DFT results

Interstitial germanium (Ge_i) diffusion in diamond-cubic C (+2 charge state) was studied in DFT-HSE06, where its 3D migration barrier equals 5.05 eV.
Interstitial silicon (Si_i) diffusion in wurtzite ZnO (+4 charge state) was studied in DFT-HSE06, where its migration barrier in the (0 0 1) plane equals 2.38 eV.
Silicon-vacancy-assisted migration of silicon-site aluminum in 4H-SiC (-2 charge state, unpaired electrons: 3) was studied in DFT-r2SCAN (remark: The lowest form has the vacancy as far from the guest as the definition allows, so they may repel, and be kept together only by the definition; If the spin changes on the way, to 1 unpaired electrons, the barrier in r2SCAN could be as low as 3.64 eV; The reason under why_null is probably a false alarm), where its migration barrier in the (0 0 1) plane equals 3.78 eV, its highest saddle-point energy for solute jumps equals 2.80 eV and its upper-bound migration barrier for 3D percolation equals 4.60 eV.
Within r²SCAN on a learned potential's paths, nitrogen vacancy hopping in rock-salt ZrN (path: the easiest) is found to have an activation barrier for hopping of 3.35 eV.
Interstitial cobalt (Co_i) diffusion in corundum Al2O3 (+3 charge state) was studied in RPA+ on r²SCAN's orbitals (remark: At the highest saddle the closed shell isn't the lowest electronic state; If the spin changes on the way, to 4 unpaired electrons, the barrier in r2SCAN in the smaller cell could be as low as 4.15 eV; If the spin changes on the way, to 2 unpaired electrons, the barrier in r2SCAN could be as low as 3.87 eV; If the spin changes on the way, to 2 unpaired electrons, the barrier in HSE06 could be as low as 3.60 eV; this method missed its lab check), where its activation energy for migration along [0 0 1] equals 4.31 eV.
Within RPA+ on r²SCAN's orbitals, Hf migration by the interstitial mechanism in BAs (zinc-blende, charge +2) (remark: r2SCAN's gap at that k-point is only 0.47 eV in one structure, and the RPA is unsure at small gaps; this method missed its lab check) is found to have a 3D migration barrier of 2.46 eV.
S migration by the interstitial mechanism in Si2N2O (space group Cmc21) (orthorhombic, charge 0) was studied in DFT-HSE06, where its migration barrier Em in the [0 0 1] direction equals 0.56 eV.
Within DFT-r2SCAN, interstitial ruthenium (Ru_i) diffusion in zinc-blende InP (neutral, unpaired electrons: 2) is found to have a 3D migration barrier of 0.50 eV.
Within DFT-HSE06, Pt migration by the interstitial mechanism in YF3 (space group Pnma) (orthorhombic, charge +2) is found to have a migration barrier Em in the [0 1 0] direction of 1.62 eV.
Interstitial zinc (Zn_i) diffusion in wurtzite ZnSe (space group P6_3mc) (ion charge: 2, path: the easiest) was studied in HSE06 on a learned potential's paths, where its activation barrier for hopping equals 0.19 eV.
Interstitial arsenic (As_i) diffusion in diamond-cubic Si (-1 charge state) was studied in RPA+ on HSE06's orbitals (remark: HSE06's gap at that k-point is only 0.49 eV in one structure, and the RPA is unsure at small gaps; The program warned of gap_may_close), where its 3D migration barrier equals 0.62 eV.
Indium-vacancy-assisted migration of indium-site beryllium in bixbyite In2O3 (-4 charge state) was studied in DFT-r2SCAN (remark: The guest and the vacancy have formal charges of one sign, so they may repel, and be kept together only by the definition; this method missed its lab check), where its 3D migration barrier equals 1.94 eV.
N migration by the interstitial mechanism in CaF2 (fluorite-type, charge +1, unpaired electrons: 2) was studied in RPA+ on r²SCAN's orbitals (remark: this method missed its lab check), where its 3D migration barrier equals 0.73 eV.
Interstitial argon (Ar_i) diffusion in α-quartz GeO2 (neutral) was studied in RPA+ on r²SCAN's orbitals (remark: this method missed its lab check), where its activation energy for migration along [0 0 1] equals 0.25 eV.
Interstitial lithium (Li_i) diffusion in hexagonal BN (+1 charge state) was studied in RPA+ on HSE06's orbitals (remark: this method missed its lab check), where its migration barrier in the (0 0 1) plane equals 0.45 eV.
Within DFT-HSE06, interstitial potassium (K_i) diffusion in rhombohedral LaAlO3 (+1 charge state) is found to have a 3D migration barrier of 1.26 eV.
Within DFT-r2SCAN, As migration by the interstitial mechanism in Ga2O3 (β-phase, charge +5) (remark: r2SCAN's barrier changed by +0.31 eV from the smaller supercell to the larger, so it may not be converged in the cell's size; In r2SCAN a form with the displaced host atom further from the guest, or the host further rearranged, lies up to 0.4 eV below the lowest compact form; this method missed its lab check) is found to have an activation energy for migration along [0 0 1] of 1.36 eV.
Interstitial zinc (Zn_i) diffusion in bulk 2H-MoS2 (+2 charge state) was studied in DFT-HSE06 (remark: this method missed its lab check), where its migration barrier in the (0 0 1) plane equals 0.43 eV.
Within r²SCAN on a learned potential's paths, zinc vacancy hopping in HfTiZn2In (space group Amm2) (path: the easiest) is found to have an activation barrier for hopping of 0.71 eV.
Within DFT-r2SCAN, interstitial zinc (Zn_i) diffusion in diamond-cubic Ge (neutral) (remark: At the lowest form or the saddle a carrier is only weakly bound, and spreads over much of the supercell) is found to have a 3D migration barrier of 0.68 eV.
Within CCSD(T) embedded in RPA+, O migration by the interstitial mechanism in GaP (zinc-blende, charge 0) (remark: The region's orbitals weren't clearly set apart from the rest in both structures, so the two regions may not be alike) is found to have a 3D migration barrier of 2.39 eV.
Interstitial aluminum (Al_i) diffusion in wurtzite GaN (+1 charge state) was studied in DFT-r2SCAN, where its migration barrier in the (0 0 1) plane equals 1.52 eV and its upper-bound migration barrier for 3D percolation equals 1.82 eV.
Hf migration by the vacancy mechanism in HfO2 (polar orthorhombic, charge -4) was studied in DFT-r2SCAN (remark: In 96 sites r2SCAN's value is 4.78 eV, so it may not be converged with the cell's size; not checked against measurements), where its migration barrier for a second-nearest-neighbor hop of 3.47 Å equals 4.55 eV.
Interstitial boron (B_i) diffusion in bulk 2H-WS2 (-1 charge state) was studied in RPA+ on r²SCAN's orbitals (remark: r2SCAN's gap at that k-point is only 0.46 eV in one structure, and the RPA is unsure at small gaps; this method missed its lab check), where its migration barrier in the (0 0 1) plane equals 1.46 eV.